{"formula": "RhGeTe(010) surface", "sg": "No. 61", "case": "9.6 Å film", "xc": "PBEsol", "workfunction [eV]": 4.4}
{"formula": "HfNiGe2(100) surface", "sg": "No. 129", "case": "9.5 Å film", "xc": "SOGGA", "workfunction [eV]": 4.3}
{"formula": "CoNi2Sn4(001) surface", "sg": "No. 12", "case": "10.0 Å film", "xc": "r²SCAN+rVV10", "workfunction [eV]": 4.2}
{"formula": "MgPtPdAl(110) surface", "sg": "No. 216", "case": "4.4 Å film", "xc": "optB88-vdW", "workfunction [eV]": 4.1}
{"formula": "PdAu3In(001) surface", "sg": "No. 63", "case": "7.9 Å film", "xc": "r2SCAN", "workfunction [eV]": 4.8}
{"formula": "La5RuTe4(001) surface", "sg": "No. 87", "case": "6.4 Å film", "xc": "HSE06", "workfunction [eV]": 3.0}
{"formula": "MoNiB2(010) surface", "sg": "No. 11", "case": "4.5 Å film", "xc": "PBEsol", "workfunction [eV]": 5.0}
{"formula": "Eu2PI(11-20) surface", "sg": "No. 166", "case": "6.4 Å film", "xc": "r2SCAN", "workfunction [eV]": 2.6}
{"formula": "NbAlC(110) surface", "sg": "No. 129", "case": "6.6 Å film", "xc": "r2SCAN", "workfunction [eV]": 3.8}
{"formula": "Ti2IrRh(001) surface", "sg": "No. 63", "case": "8.5 Å film", "xc": "BEEF-vdW", "workfunction [eV]": 4.6}
{"formula": "MgV5Ru6", "case": "(001) film, about 13 Å thick ({110} on the underlying cubic axes), with Fe for the outermost Ru", "xc": "PBEsol", "remark": "doubtful", "workfunction [eV]": 4.7}
{"formula": "MnIr2Al4(0001) surface", "sg": "No. 166", "case": "13.4 Å film", "xc": "MVS", "workfunction [eV]": 4.2}
{"formula": "Pd7Cu5(100) surface", "sg": "No. 12", "case": "3.6 Å film", "xc": "HSE06", "workfunction [eV]": 4.6}
{"formula": "CrRh5", "sg": "Cmmm", "case": "(010) surface, 16.8 Å film", "xc": "r2SCAN", "workfunction [eV]": 4.9}
{"formula": "Sc5S2", "sg": "C2/c", "case": "(001) surface, 9.3 Å film", "xc": "r2SCAN", "workfunction [eV]": 3.4}
{"formula": "MgYbGa4(11-20) surface", "sg": "No. 187", "case": "6.5 Å film", "xc": "PBEsol", "remark": "doubtful: the cells may differ in a second way, such as a distortion that only some of them made, so their differences needn't come from the stated change", "workfunction [eV]": 4.1}